Cd2BiAsTe6 (space group P31m)
functional: DFT-LDA
remark: doubtful: it includes the strain energy of another functional's geometry
formation energy: 0.00 eV per atom

Pb<sub>2</sub>TiNbO<sub>6</sub> (space group #123)
functional: vdW-DF-C09
formation energy: -2.47 eV per atom